[r2SCAN+rVV10] rhombohedral CdGaSbTe (space group No. 160), neutral vacancy on the Cd sublattice, Cd-rich regime: E_f = 1.81 eV
[r2SCAN meta-GGA] monoclinic ordered Sc0.125Ga0.875N (space group No. 8), neutral vacancy on the N sublattice, N-rich regime: E_f = 3.52 eV
[r2SCAN meta-GGA] Zr2PbN (space group P63/mmc), neutral N vacancy, N-rich: E_f = 3.79 eV
[r2SCAN+rVV10] tetragonal Rb2MgSnTe4 (space group No. 121), neutral vacancy on the Sn sublattice, Sn-rich regime: E_f = 2.85 eV
[r2SCAN+rVV10] orthorhombic NaCuHfSe3 (space group No. 62), neutral vacancy on the Se sublattice, Se-rich regime: E_f = 3.08 eV
[r2SCAN meta-GGA] orthorhombic MnIrSi (space group No. 62), neutral vacancy on the Ir sublattice, Ir-rich regime: E_f = 2.91 eV
[r2SCAN meta-GGA] tetragonal Zr4InGe7 (space group No. 119), neutral vacancy on the Zr sublattice, Zr-rich regime: E_f = 2.97 eV
[r2SCAN meta-GGA] Ga2Ti5N3 (space group R-3m), neutral Ga vacancy, Ga-rich: E_f = 2.86 eV